DFT results

At the hybrid DFT (HSE06) level, ZnN6 (C2) (+0.8% biaxial strain in the (010) plane) shows a calculated band gap of 5.1 eV. According to DFT (r2SCAN), La2Pd4Pt2Al (C2/m) (+3.6% uniaxial strain along [001], other dimensions held) has a N(E) within ~0.2 eV of EF of 0.373 states/eV per atom and a uniaxial stress (+ tensile, − compressive) of 5.527 GPa. When unstrained TiO2 (anatase, I41/amd) is measured, the band gap is 3.2 eV. According to revM06, anatase titania (-0.5% uniaxial strain along [100]) has a calculated band gap of 5.8 eV. According to HSE06+BSE, BaBF5 (Pmn2_1, #31) has a lowest direct exciton binding energy of 2.076 eV, a spectral position of the lowest-energy bright exciton of 7.886 eV and a BSE refractive index at 589 nm of 1.514. According to MACE-MPA-0 (machine-learned potential), CsRbHg4As2 (Pmm2, #25) (remark: without LO-TO splitting) has a highest Γ-point phonon frequency of 143 cm-1. According to hybrid DFT (HSE06), Mn2SiGe (P2_1, #4) (-1.6% biaxial strain in the (001) plane) has a N(E) within ~0.2 eV of EF of 0.290 states/eV per atom, a spin polarization P close to the Fermi level of -13.27 % and a largest atomic spin magnetic moment of 2.676 μ_B. At the hybrid DFT (HSE06) level, ZnGaF5 (Immm, #71) shows a calculated minimum direct energy gap of 6.723 eV. According to PET-OMat-S (machine-learned potential), Sc6CoZn5 (Immm, #71) has a lowest ω_opt(Γ) (< 0 if imaginary) of 62.93 cm-1.